Computed values

With r2SCAN+rVV10, we obtain for BN [P-6m2] (at 300 K) a median speed (heat carriers along the worst direction) of 2.3 km/s and a median lifetime (heat carriers along the worst direction) of 13 ps.

With HSE06 + spin-orbit coupling, we obtain for holes in SrCaAl2Si2N6 [P1] a Seebeck coefficient at 300 K (doping 1e+18 per cm³) of 568 μV/K, a Seebeck coefficient at 300 K (doping 1e+19 per cm³) of 370 μV/K, a Seebeck coefficient at 300 K (doping 1e+20 per cm³) of 180 μV/K and a Seebeck coefficient at 300 K (doping 1e+21 per cm³) of 49 μV/K.

With r2SCAN, we obtain for dihafnium sulfide [P6₃/mmc, no. 194] (at a temperature of 300 K) a median free path (heat carriers) of 100 nm, a median speed (heat carriers) of 1.8 km/s and a median lifetime (heat carriers) of 50 ps.

With r2SCAN, we obtain for Ag3CrO4F [P-43m] (remark: signs depend on the cell's orientation) an ions' part of the Pockels coefficient (r41) of -1.51 pm/V.